Formula	System	Functional	Remark	Arrhenius activation energy referenced to the adsorbed state at 250 °C [eV]	log k (base 10, k in s⁻¹) for the surface reaction from the adsorbed state at 250 °C	log10 of the reverse rate constant in s⁻¹ at 250 °C	Base-10 logarithm of the per-site forward rate in s⁻¹ at 250 °C, assuming no reverse reaction
a-HfO2 (6.7 OH/nm²)	reaction [C2H2N3]* + HfCp(NMe2)3 → NMe2* + [C2H2N3]Hf(C5H5)(NMe2)2* (HfCp(NMe2)3 = (cyclopentadienyl)tris(dimethylamido)hafnium) at a full inhibitor layer of 1,2,4-triazole (bound by triazole + OH* → C2H2N3* + H2O; 4.2 per nm²), 1.19 nm² cell, gas at 10 Pa	transition-state theory on optB88-vdW//r²SCAN+rVV10	not checked against measurements; an unconfirmed saddle; one patch of a glass that a learned potential made; with estimated vibrations	1.99	-6.0	-1.8	-15.5